DFT results

HSEsol run on Hg4Mg11PdTe16 in I-42m finished: volume = 33 A^3/atom
r2SCAN+D4 run on YCuThTe4 in P2/m finished: volume = 33 A^3/atom
r2SCAN run on N8Ti7U in Fm-3m finished: volume = 10 A^3/atom
r2SCAN run on GaAlO2 in R-3m finished: volume = 10 A^3/atom
r2SCAN+rVV10 run on Cs2PbSe2 in P21/c finished: volume = 41 A^3/atom
r2SCAN run on MgIn3Te4 in Pm-3m finished: volume = 29 A^3/atom
r2SCAN+rVV10 run on AlGa2InO6 in Pna21 finished: volume = 11 A^3/atom
r2SCAN run on O4TiV2 in Fd-3m finished: volume = 11 A^3/atom